DFT results

Task: estimate the r²SCAN+rVV10//rev-vdW-DF2 result for CC(O)CHC(O)O(ads) → OC(O)CHCO(ads) + C(ads) on Rh(100) (remark: the same calculation in rev-vdW-DF2 missed its lab check).
Answer: activation barrier from the adsorbed reactant 0.91 eV

Task: estimate the r²SCAN+rVV10//rev-vdW-DF2 result for the elementary step MoBr3* + * → MoBr2* + Br* on Mo5Si3(110) with Si termination (remark: the same calculation in rev-vdW-DF2 missed its lab check).
Answer: activation barrier from the adsorbed reactant 0.45 eV